Ba4Ni2O7 (space group C2/m) was studied in r²SCAN, where its magnetization M equals 0.08 μB/atom.

Within r²SCAN, HfLaNbO₅ (space group Pbam, no. 55) is found to have a magnetization M of 0.00 μB/atom.

Within r²SCAN, AsGaSe (space group Pm, no. 6) is found to have a magnetization M of 0.00 μB/atom.

potassium chlorate (KClO₃) (space group P4̄m2, no. 115) was studied in r²SCAN, where its magnetization M equals 0.00 μB/atom.

Within r²SCAN, Cr₇N (space group P1̄, no. 2) is found to have a magnetization M of 0.00 μB/atom.

Au₂CrS₄Sc (space group C2/c, no. 15) was studied in r²SCAN, where its magnetization M equals 0.00 μB/atom.

Within r2SCAN+rVV10, CO₃SZn₂ (space group P2₁/c, no. 14) is found to have a magnetization M of 0.00 μB/atom.

Within r²SCAN, Al3O4 (space group P21/c) is found to have a magnetization M of 0.00 μB/atom.

Cu2TaAl (space group C2/m) was studied in r²SCAN, where its magnetization M equals 0.00 μB/atom.

Within r2SCAN+rVV10, F₆InSiTl (space group Fmm2, no. 42) is found to have a magnetization M of 0.00 μB/atom.

Cs₂SbTl (space group Fm3̄m, no. 225) was studied in r2SCAN+rVV10, where its magnetization M equals 0.00 μB/atom.

Within r2SCAN+rVV10, CuKTe (space group P6₃/mmc, no. 194) is found to have a magnetization M of 0.00 μB/atom.

Within r²SCAN, Ti15FeC16 (space group Im-3m) (remark: the magnetic order is undecided) is found to have a magnetization M of 0.08 μB/atom.

FeAl3N4 (space group P-42m) was studied in r²SCAN, where its magnetization M equals 0.00 μB/atom.

GeMn₄Se₂ (space group P3̄m1, no. 164) was studied in r²SCAN, where its magnetization M equals 0.00 μB/atom.

GaN₅Y₄ (space group Pca2₁, no. 29) was studied in r²SCAN, where its magnetization M equals 0.00 μB/atom.